First-principles data

formula & system & theory & remark & binding energy E$_b$ of the nitrogen 1s level with respect to the vacuum level of the surface without adsorbates (calibrated to one measured line) [eV] & XPS chemical shift of N 1s from the substrate component [eV] \\
\hline
bare (0001)-oriented β-Si$_3$N$_4$ surface & surface N atom (bonded to 2 Si, and to Al of the adsorbate; 0.3 Å below the adsorbate-free surface's top heavy atom) beside intact adsorbed AlCl3, adsorbed at a surface density of 0.67 × 10¹⁴ per cm² & PBEsol ΔSCF on r2SCAN+rVV10 geometries & its lab check passed, but had no case like this; the surface is metastable, as it has a lower form; at best metastable, as a reacted form is lower & 403.10 & 0.28 \\